First-principles data

- Cs2PdBr4 (cesium palladium bromide) in I4/mmm: DFT (PBEsol) theoretical lowest direct band-gap energy E_dir 1.516 eV